crystal & space group & system & functional & remark & result \\
\hline
titanium tantalum niobium carbide (TiTa2NbC4) & I-4m2 & (100) facet, 4.4 Å film & GGA-PBEsol & doubtful & DOS within ~0.2 eV of E_F 0.451 states/eV per atom \\
bcc Au & - & - & DFT-LDA & - & DOS within ~0.2 eV of E_F 0.286 states/eV per atom; mean Fermi velocity ⟨v_F⟩ 13.81 10⁵ m/s \\
Sc4AsTe3 & I4/mmm & (100) facet, 11.4 Å film & DFT-LDA & - & DOS within ~0.2 eV of E_F 0.783 states/eV per atom \\
intermetallic Y3Sn7 & Cmmm & - & GGA-PBEsol & - & DOS within ~0.2 eV of E_F 0.384 states/eV per atom \\
Mg3Y3PtPd2 & P-62m & (10-10) surface, 19.0 Å film & GGA-PBEsol & - & DOS within ~0.2 eV of E_F 0.785 states/eV per atom \\
hexagonal Ni3Sn & - & (10-10) facet, 9.1 Å film & r²SCAN & - & DOS within ~0.2 eV of E_F 1.008 states/eV per atom \\
intermetallic RuRhNi2 & I-4m2 & (100) facet, 5.4 Å film & HSE12s & - & DOS within ~0.2 eV of E_F 0.846 states/eV per atom \\
zirconium niobium molybdenum nitride (ZrNb2MoN4) & P3m1 & (11-20) facet, 7.5 Å film & r²SCAN & - & DOS within ~0.2 eV of E_F 0.405 states/eV per atom \\
ZrSnSe4 & C2/m & - & WC & - & DOS within ~0.2 eV of E_F 0.272 states/eV per atom \\
strontium copper manganese selenide (SrCuMnSe3) & P21/m & (010) facet, 7.8 Å film & BEEF-vdW & - & DOS within ~0.2 eV of E_F 0.309 states/eV per atom; spin polarization near the Fermi level 99.96 %; maximum site-projected spin moment 3.629 μ_B \\
intermetallic Ag5Al & - & (11-20)-oriented slab, about 9 Å thick ({110} on the underlying cubic axes), with Cd for the outermost Ag & HSE & - & DOS within ~0.2 eV of E_F 0.281 states/eV per atom \\
intermetallic AuCu2In4 & - & (100)-oriented slab, about 11 Å thick (on the ordered crystal's own axes), with Ag for the outermost In & vdW-DF2 & doubtful & DOS within ~0.2 eV of E_F 0.428 states/eV per atom \\